Calculated properties

## monoclinic hafnium oxide (space group P21/c, monoclinic), substitutional Se impurity at the O site, q = 0, 3-fold coordinated O site, host O–Hf bond lengths 2.04–2.14 Å
DFT (r2SCAN) results
Hf Bader charge (mean of 2 atoms, 2.4 Å from defect centre): 2.51 e
Bader charge of one Hf atom 2.6 Å from the defect center: 2.57 e
Bader charge of one O atom 2.7 Å from the defect center: -1.30 e
O Bader charge averaged over 2 atoms of the type with the lower signed value among 2 types 2.8 Å from the defect center: -1.35 e
Bader charge of one O atom 2.8 Å from the defect center (higher value of the 2 types at that distance): -1.30 e
O Bader charge (mean of 3 atoms, 2.9 Å from defect centre): -1.33 e

## the gas-phase reaction Ir(EtCp)(chd) + NH3 → Ir(NH2)(chd) + EtCpH, chd: 1,3-cyclohexadiene
transition-state theory on r2SCAN-D4//PBE0-D3(BJ) results
remark: not checked against measurements; the saddle lies below the separated products; the barrier from the reactants' complex may be much higher
log10 of the pseudo-first-order rate constant in s⁻¹ at 100 Pa of co-reactant and 200 °C: -12.2
log10 of the pseudo-first-order rate constant in s⁻¹ at 100 Pa of co-reactant and 300 °C: -9.7
log10 of the pseudo-first-order rate constant in s⁻¹ at 100 Pa of co-reactant and 400 °C: -7.9

## Hf0.5Zr0.5O2 in the antipolar Pbca structure, dual-substituted on the cation sublattice with 12.5% Ga and 12.5% Nb, unstressed, disorder represented by a single Hf12Zr12Ga4Nb4O64 quasirandom cell
DFT (r2SCAN) results
remark: not checked against measurements
E − E_Pca2_1: 26.7 meV per formula unit

## additional potassium atom in the amorphous LaAlO3 matrix, charge state +1, EF at midgap, averaged over the lowest-energy site of each cell
r2SCAN+rVV10 on r2SCAN geometries results
remark: not checked against measurements; a learned potential made the glass
solution energy referenced to bulk K: -1.08 eV
solution energy (atomic K reference): -1.99 eV

## adlayer of Al(CH3) on the Al termination of RuAl(100), supercell area of 1.07 nm²
optB88-vdW//rev-vdW-DF2 results
remark: not checked against measurements; lies above a mixture of thinner and denser layers in rev-vdW-DF2
mean energy of formation per adsorbate from Al(s), CH4(g) and H2(g) at 1.9 per nm²: 0.30 eV
mean energy of formation per adsorbate from Al(s), CH4(g) and H2(g) at 2.8 per nm²: 0.27 eV
mean energy of formation per adsorbate from Al(s), CH4(g) and H2(g) at 3.7 per nm²: 0.26 eV
mean energy of formation per adsorbate from Al(s), CH4(g) and H2(g) at 5.6 per nm²: 0.22 eV

## cleavage of the Al–CH3CH(CH2)CH3 bond in adsorbed Al(CH3CH(CH2)CH3)I2, yielding AlI2* + CH3CH(CH2)CH3*, on Al/Sc-terminated Al3Sc(111)
optB88-vdW//rev-vdW-DF2 results
remark: this method puts whole depositions too far uphill
ΔEr (each adsorbed species calculated separately): 0.55 eV

## e + CrO2Cl → O + CrOCl+ + 2e (dissociative ionization, gas phase)
B2GP-PLYP-D3(BJ)//ωB97X-D3(BJ) results
remark: not checked against measurements; the double hybrid and the other functionals disagree; spin-contaminated; a ground state's spin is unsure
thermodynamic threshold energy at 0 K: 12.83 eV

## 2H-aluminum nitride, substitutional Ru impurity at the Al site
hybrid DFT (HSE06) results
PL FWHM (300 K, electron capture, initial charge +1): 0.64 eV

## La-substituted polar orthorhombic Hf0.5Zr0.5O2 with La on 12.5% of cation sites and 3.12% of the O sites vacant to compensate it, zero external stress, one Hf14Zr14La4O62 SQS supercell, one domain, index 1 for the long axis and 3 for the polar axis, pointing along P relative to fluorite
hybrid DFT (HSE06) results
remark: not checked against measurements; the polar phase is strongly distorted; functionals disagree widely
piezoelectric strain constant d33: 0.7 pm/V
clamped-film piezoelectric coefficient d33,f along c: -1.58 pm/V

## HfZrO4 (HZO) (space group Pc, monoclinic), F–H defect pair (F_O–H_i), polar orthorhombic phase, Hf and Zr in alternate (001) planes, charge -1, spin 1/2, on the O site with 1 Hf and 2 Zr at a mean 2.11 Å, about C1 symmetry, nucleus: O with 2 Hf at 2.11 to 2.22 Å and 2 Zr at 2.15 to 2.27 Å, 2.15 Å from the atom with the most spin
r2SCAN on HSE06 geometries results
remark: this charge is never the stable one; in a test radical the isotropic part was over 25% off the all-electron value
isotropic hyperfine parameter a for ¹⁷O: -4.63 MHz
b(¹⁷O) in A∥ = a + 2b: -3.11 MHz

## Cu2O (cuprous oxide) (space group Pn-3m, cubic), interstitial Co atom, under the most favourable growth conditions for the dopant, Δμ_Co = -1.34 eV relative to the elemental phase
r2SCAN with HSE06 band edges results
remark: a lower state may be missing; not checked against measurements
formation energy E_f of the defect with charge +1 for a Fermi level at the top of the valence band: 2.50 eV
energy of defect formation with the Fermi level at the gap centre: 3.52 eV

## bare molybdenum(110), inhibitor layer of butylphosphonic acid (bound by BuPO3H2 → PC4H10O3* + ½ H2), surface cell area 1.54 nm²
RPBE//r2SCAN+rVV10 results
remark: r2SCAN+rVV10 missed its lab check on layers' densities and losses; its electronic state is in doubt
reaction energy per additional molecule on increasing the coverage from 5.9 to 6.5 nm⁻²: 7.47 eV

## PtSb2Zr6 (space group P-62m, hexagonal), crystal structure from r2SCAN
r2SCAN + SOC results
Fermi velocity averaged over the Fermi surface: 3.78 ×10⁵ m/s

## clean (111) surface of iridium, surface Ir atom (bonded to 9 Ir, and to Mo of the adsorbate; 0.2 Å above the adsorbate-free surface's top heavy atom) beside the adsorbed product of the step MoF6 → MoF5* + F*, surface concentration Γ = 0.98 nm⁻²
RPBE ΔSCF on r2SCAN+rVV10 geometries results
remark: its lab check passed, but had no case like this; the product may have lower forms
Ir 4f7/2 binding energy (referenced to the Fermi level, calibrated to one measured line): 60.90 eV
XPS chemical shift of Ir 4f7/2 from the substrate component: 0.09 eV

## low-density a-InGaZnO4 model with ρ = 5.53 g·cm⁻³, O atom (bonded to 2 In and 1 Ga; 2.99 Å from the defect) at interstitial H (charge -1; as a hydroxyl; nearest metals Zn at 2.3 Å, In at 2.6 Å, Zn at 2.9 Å, In at 2.9 Å and Ga at 2.9 Å)
HSE06 on r2SCAN geometries results
remark: such values missed their lab check; a learned potential made the glass; metals trap two of the electrons, and in HSE06 such forms are almost never as stable as charge +1
¹⁷O quadrupolar coupling constant C_Q: 5.35 MHz

## Al3Os2 (space group I4/mmm, tetragonal)
hybrid DFT (HSE06) results
remark: not checked against measurements
total Fermi surface area, summed over both spins: 17.3 Å⁻²
Fermi velocity averaged over the Fermi surface: 7.64 ×10⁵ m/s
density of states at the Fermi level: 0.204 states/(eV atom)